RPBE//rev-vdW-DF2 gives atomic Si adsorbed on Al/Cu-terminated θ-CuAl2(101) (remark: the same calculation in rev-vdW-DF2 missed its lab check) an E_form using SiH4 gas and H2 gas as references of 0.11 eV. r2SCAN gives a missing O atom near the interface of SiO2 with 4H-SiC(1-100) (2.0 Å into the amorphous SiO2 from interface 1, at a site bonded to 2 Si, Fermi level at the VBM of 4H-SiC, against O2 molecules) (remark: one site in one model; the carrier is trapped on other atoms nearby; not checked against measurements) a formation energy (q = -1) of 8.13 eV. RPBE//rev-vdW-DF2 predicts that Cp adsorbed on Al-terminated D023-ZrAl3(110) (remark: the same calculation in rev-vdW-DF2 missed its lab check) has an E_form using CH4 gas and H2 gas as references of 6.13 eV. rev-vdW-DF2 predicts that CH3CH2O on the (0001) surface of ruthenium precovered with 9.8 CO species per nm² (slab area 1.02 × 10⁻¹⁴ cm² per cell) (remark: this method missed its lab check on clean surfaces) has a formation energy referenced to gas-phase CH4, H2O and H2 of 0.75 eV and an adsorption energy relative to that on the clean surface (positive = destabilized) of 0.05 eV. r2SCAN gives a near-interface O vacancy in a-SiO2/β-Ga2O3(010) (5.8 Å into the amorphous SiO2 from interface 1, at a site bonded to 2 Si, Fermi level at the VBM of β-Ga2O3, against O2 molecules) (remark: one site in one model; includes a wider rearrangement of the stack; not converged with the cell's size; not checked against measurements) a formation energy (q = +2) of 2.36 eV. optB88-vdW//rev-vdW-DF2 gives Ni(iPr-amd) adsorbed on Al-terminated NiAl(100) (iPr-amd: N,N'-diisopropylacetamidinate) (remark: the same calculation in rev-vdW-DF2 missed its lab check) a formation energy w.r.t. Ni(s) + CH4(g) + NH3(g) + H2(g) of 3.78 eV. optB88-vdW//rev-vdW-DF2 predicts that SiClOCH(CH3)2 on Si/Ti-terminated Ti5Si3(0001) (remark: the same calculation in rev-vdW-DF2 missed its lab check; the program warned about an electronic state) has an E_form relative to CH4, H2O, SiH4, HCl and H2 gases of -1.98 eV. optB88-vdW//rev-vdW-DF2 predicts that AlH(CH3) adsorbed on (110)-oriented, Al/Rh-terminated RhAl after prior adsorption of 7.9 CH3 per nm² (slab area 1.01 × 10⁻¹⁴ cm² per cell) (remark: the same calculation in rev-vdW-DF2 missed its lab check on clean surfaces; the surface itself rearranges; the layer rearranges into a higher form than its reference, and a lower one may exist) has a formation energy relative to Al(s) and CH4(g) of -0.07 eV. RPBE//rev-vdW-DF2 gives IrH(PF3)3* on P-precovered Ir(111), 5.0 P nm⁻² (slab area 1.61 × 10⁻¹⁴ cm² per cell) (remark: the same calculation in rev-vdW-DF2 missed its lab check on clean surfaces) a formation energy w.r.t. Ir(s) + HF(g) + PH3(g) + H2(g) of -4.43 eV and an adsorption energy relative to that on the clean surface (positive = destabilized) of 0.78 eV. PBEsol on r2SCAN geometries gives the neutral point defect V_Ni in cubic NiSi2 (#225) (Δμi ≤ 0 and vacancy E_f ≥ 0 as the only bounds on the rich limits, no limits from other compounds) (remark: not checked against measurements) a formation energy under Ni-rich conditions of 2.41 eV and a formation energy under Si-rich conditions of 1.05 eV. HISS gives extra N atom at an interstitial site near the SiO2/Si3N4 interface (1.1 Å into the amorphous SiO2 from interface 2, bonded to 1 N + 1 Si at charge +1, bonded to 3 Si at charge -3, Fermi level at the VBM of amorphous Si3N4, against N2 molecules) (remark: one site in one model; its depth differs with its charge; not checked against measurements) a formation energy (q = +1) of 2.43 eV. HISS predicts that fluorine interstitial defect in amorphous In-Ga-Zn oxide of metal composition In:Ga:Zn = 2:1:3 (site where it relaxes to a fluoride ion in charge state -1, F coordinated to two Zn atoms at 2.06 and 2.06 Å, EF at the CBM, relative to ½F2) (remark: a learned potential made the glass; not checked against measurements; one site in one model; includes a lasting rearrangement of the glass) has a defect formation energy, q = -1 of -3.70 eV.